{"formula": "PdAu2", "sg": "C2/m, #12", "xc": "SG4", "remark": "doubtful: it includes the strain energy of another functional's geometry", "E_form [eV per atom]": -0.07}
{"formula": "TaW4Cr4", "sg": "I4/mmm, #139", "xc": "HSEsol", "electronic DOS in a window of about ±0.2 eV centered on the Fermi energy [states/eV per atom]": 0.381}